Simulation summary

At the r²SCAN+rVV10 level, the (31-1) surface of AlLiS6V2 (space group C2) (remark: perhaps lowered by a distortion) shows a surface energy σ of 0.08 J/m².

At the HSE level, Ba2ClMnO7Si2 (space group P4bm) shows a formation energy of -2.84 eV/atom.